Compound & Symmetry & Theory & Calculated least direct gap [eV] & Calculated band gap with spin-orbit coupling [eV] \\
\hline
Au2GaBO4 & I-4 & DFT-HSE06 & 0.73 & 0.19 \\